DFT results

crystal & symmetry & functional & remark & result \\
\hline
Li$_{2}$Ca$_{6}$Sc$_{4}$O$_{11}$ & R-3m & PBEsol & - & G 44 GPa; elastic modulus 115 GPa \\
WMoS$_{8}$ & P1 & r2SCAN+rVV10 & without LO-TO splitting & ω$_{max}$(Γ) 478 cm^-1 \\